With HSE06 hybrid DFT, we obtain for Rh on the Hf site in monoclinic hafnium(IV) oxide (charge +2, spin 3/2, about C1 symmetry, nucleus: O with 3 Hf at 2.05 to 2.12 Å, 5.18 Å from the atom with the most spin) (remark: a lower, rearranged state exists; the sign means little, as η is near 1) an e²qQ/h for ¹⁷O of -0.66 MHz and a quadrupolar asymmetry parameter ηQ of 0.98.
Calculations on Pt on the Zr site in monoclinic zirconium(IV) oxide (charge -1, spin 1/2, about C1 symmetry, nucleus: O with 1 Pt at 2.15 Å and 3 Zr at 2.16 to 2.39 Å, 2.15 Å from the atom with the most spin) with r2SCAN on HSE06 geometries (remark: this charge is never the stable one) yield an e²qQ/h for ¹⁷O of -4.08 MHz and an integrated spin magnetization in the atom's Voronoi volume of 0.009 electrons.